[r2SCAN+rVV10] MgZn4Te5 in I-4, #82: volume = 29 Å³/atom